Calculated properties

crystal & system & method & remark & closest-contact distance between adsorbate S and surface Ni atoms not bonded to each other [angstrom] & largest adsorption-induced change in S-F bond length [angstrom] \\
\hline
SF$_{4}$/NiAl(110), clean surface & coverage 1.08 per nm², intact & r²SCAN+rVV10 & at best metastable, as a reacted form is lower in r2SCAN+rVV10 & 3.31 & 0.020 \\